First-principles data

Li2BiGaO4 [P-3m1, #164]; DFT (LDA); computed Eg 0.90 eV
ZrMoCSn [Pmm2, #25]; DFT (PBEsol); near-Fermi-level density of states (DOS, window half-width ≈ 0.2 eV) 0.894 states/eV per atom; average band velocity magnitude at EF 3.022 10⁵ m/s
ordered Hf0.25Ti0.75O2 [Cmmm, #65]; DFT (PBEsol); a 6.551 Å; unit-cell parameter b 6.592 Å; c-axis lattice parameter 6.026 Å; crystal density 5.744 g/cm^3; average nearest-neighbor distance ⟨dNN⟩ 1.959 Å; shortest O–neighbor distance in the first coordination shell 1.938 Å
CsGaS2-mC16, (001) in-plane biaxial strain of +2.4%; DFT (PBE); strain energy per atom 1.617 meV atom⁻¹; direction-averaged in-plane stress σip (positive for tension) 0.431 GPa